DFT results

With DFT (r2SCAN), we obtain for HfIr2Au (P4/mmm) an imaginary part of the interband dielectric function at 0.5 eV of 27, an imaginary part of the interband dielectric function at 0.75 eV of 33, an imaginary part of the interband dielectric function at 1 eV of 26, an imaginary part of the interband dielectric function at 1.25 eV of 20, an imaginary part of the interband dielectric function at 1.5 eV of 23 and an imaginary part of the interband dielectric function at 2 eV of 22. With DFT (r2SCAN), we obtain for Mo15Ba2Se19 (R-3c) an atomic volume of 22.9 Å³/atom. Calculations on PbNi2Er2 (Cmmm) with DFT (r2SCAN) yield a C_abs/V of a small sphere in water (400–700 nm) of 16 μm²/μm³ and a C_abs/V of a small sphere in water (700–1350 nm) of 6.0 μm²/μm³. With r²SCAN+rVV10, we obtain for GaRa3N3 (P63/m) a Ra 6d projected DOS at the Fermi level (states/eV per Ra atom) of 0.003, a Ga 4s projected DOS at the Fermi level (states/eV per Ga atom) of 0.00, a Ga 4p projected DOS at the Fermi level (states/eV per Ga atom) of 0.00 and a N 2p projected DOS at the Fermi level (states/eV per N atom) of 0.045.